Within G0W0 from r2SCAN, Li2HgBi (Fm-3m) is found to have a band narrowing at EF from r2SCAN to G0W0 of 0.00 %, a width of the occupied bands in r²SCAN-based single-shot GW of 6.22 eV and a G0W0 quasiparticle weight at the Fermi level (r2SCAN starting point) of 0.742.
Within G0W0 from r2SCAN, Ba4SrBi3O12 (Im-3m) is found to have a band narrowing at EF from r2SCAN to G0W0 of -15 %, a width of the occupied bands in r²SCAN-based single-shot GW of 1.23 eV and a G0W0 quasiparticle weight at the Fermi level (r2SCAN starting point) of 0.619.